Within HSE06, an As substitutional on O in tetragonal perovskite PbTiO₃ (lattice site of multiplicity 1 and Wyckoff letter b, bonded to 1 Ti, bond lengths averaging 1.76 Å) is found to have an As–O nearest-neighbour bond length for charge +5 of 1.74 Å, a displacement of As from the lattice site in charge state +5 of 1.88 Å, an As–O nearest-neighbour bond length for charge +3 of 1.82 Å, a displacement of As from the lattice site in charge state +3 of 1.16 Å, an As–Ti nearest-neighbour bond length for charge -1 of 2.33 Å and a displacement of As from the lattice site in charge state -1 of 0.10 Å.